Computed values

Compound	Symmetry	System	Method	Remark	Result	expt.
Si: the Si(001) surface with 1 B and 3 Ge added, and 1 Si removed, structure 051fba	-	-	r²SCAN	-	energy relative to the starting structure -2.37 eV	-
SiC: 4H-SiC with 3 O added and 1 C removed, in charge state +2, structure ca8a19	-	-	our DFT code (PBEsol)	-	energy relative to the starting structure -2.08 eV	-
WMnB	Pnma	-	r²SCAN	-	atomic volume 10.6 A^3/atom	-
TlBO3	C2/c	-	HSE	-	calculated band gap 2.58 eV	-
Sr2Cu2O5	P4/mmm	-	r²SCAN	-	formation energy -1.71 eV/atom	-
V4ZnGe3	I4/mcm	-	r²SCAN	-	mass per unit volume 7.09 g cm⁻³; energy above the convex hull of competing phases 41 meV per atom; cohesive energy 4.27 eV/atom; DOS(E_F) 0.38 per eV per atom	-
cristobalite-type BPO4	I-4	-	r²SCAN	-	mass per unit volume 2.79 g cm⁻³; energy above the convex hull of competing phases -185 meV per atom; cohesive energy 5.97 eV/atom	density 2.807 g/cm³ (tetragonal, X-ray density, hydrothermally grown)
Ca2AcCu2Si2	C2/m	-	r²SCAN	-	atomic volume 24.0 A^3/atom	-
ScNi4Ga2	P42/mnm	-	GGA-PBE	-	net spin moment 0.00 μB per atom	-
Sr3O(CO4)	I4/mcm	-	r²SCAN	-	atomic volume 12.9 A^3/atom	-
Gd2ZrC2Cl	P-3m1	-	r²SCAN	-	calculated band gap 0.00 eV	-
CuAlSnSe4	I-4	-	r2SCAN+rVV10	-	formation energy -0.60 eV/atom	-
CsScO2	R-3m	-	r²SCAN	-	STH binding energy 0.37 eV; hole polaron level above the VBM 1.32 eV	-
BaAuSb	P63/mmc	-	r2SCAN+rVV10	-	net spin moment 0.00 μB per atom	-
TiNb3S6	P6322	-	r²SCAN	-	atomic volume 18.2 A^3/atom	-
CaYGa2	Pmmn	(001) surface	GGA-PBE	-	surface energy σ 0.45 J m⁻²	-
B4O5S	P1	-	r2SCAN+rVV10	-	formation energy -2.15 eV/atom	-
(10-13) bismuth tellurium chloride surface	P63mc	-	r2SCAN+rVV10	may be polar	surface energy σ 0.47 J m⁻²	-
YSnSbO6	P-31c	-	r²SCAN	-	mass per unit volume 6.00 g cm⁻³; energy above the convex hull of competing phases 22 meV per atom; cohesive energy 5.35 eV/atom	-
SrPtBe	P213	-	r2SCAN+rVV10	-	mass per unit volume 7.79 g cm⁻³; energy above the convex hull of competing phases 79 meV per atom; cohesive energy 4.59 eV/atom; DOS(E_F) 0.49 per eV per atom	-
MoBS3	P-3m1	-	r2SCAN+D4	-	atomic volume 16.8 A^3/atom	-
Ca–O center in Al16Ga18In2N36	-	-	HSE06 multiphonon capture (equal parabolas, linear coupling) plus radiative capture	-	log₁₀ of the hole capture constant c_p -6.95 cm³/s	-
Sc2GaAlO6	P-6m2	-	r2SCAN+rVV10	-	mass per unit volume 4.42 g cm⁻³; energy above the convex hull of competing phases 22 meV per atom; cohesive energy 6.55 eV/atom	-
BaCuAu	P-6m2	-	GGA-PBE	-	net spin moment 0.00 μB per atom	-
Ba2ScAlSiO7	P21/m	-	r²SCAN	-	formation energy -3.36 eV/atom	-
cation-first In4PAs3/AlIn3As4 interface with AlIn3As4 under +2.2% strain	-	-	GGA-PBEsol	-	abs(ε_barrier) 1.34 %	-
InP containing 5×10¹³ Be atoms/cm³ and strained by +0.6%	-	-	VASP (r2SCAN)	-	binding energy (BE) 34.0 meV; RMS radius 2.92 nm; freeze-out temperature 47.4 K	-
Nd4Ni2PbSb3	Amm2	(001) surface	RPBE	-	DFT (RPBE) adsorption energy for H* -0.12 eV; CH3 adsorption energy (RPBE) 1.34 eV; RPBE adsorption energy of H relative to that of CH3 -1.46 eV	-
BaPbO2	Pbcm	-	r2SCAN+rVV10	-	atomic volume 21.1 A^3/atom	-
ThIr3Si2	Imma	-	r²SCAN	-	largest local moment 0.12 Bohr magnetons; magnetization 0.03 T; modulus of the electron spin polarization P(E_F) 26 %; magnetic energy difference ΔE = E_other − E_FM (lowest-energy other order) 11 meV per magnetic atom	-
NaPa4	P4/nmm	-	r²SCAN	-	net spin moment 0.00 μB per atom	-
silicon (dopant: boron, concentration: 10^19.9 atoms/cm³, growth temperature: 1200 °C)	-	-	VASP (PBEsol with hybrid band edges)	-	log₁₀ of the valence-band hole concentration in cm⁻³ 19.90; acceptor energy level 0.0274 eV; μ − μ_sat -0.0294 eV	-